a-InGaZnO4 (cooling rate 3 K/ps), O atom (bonded to 1 In, 1 Ga and 2 Zn at 1.91 to 2.13 Å), defect-free, melt-quenched sample 1 by HSE06 on r²SCAN geometries (remark: such values missed their lab check; a learned potential made the glass) => ¹⁷O quadrupolar coupling constant C_Q -2.91 MHz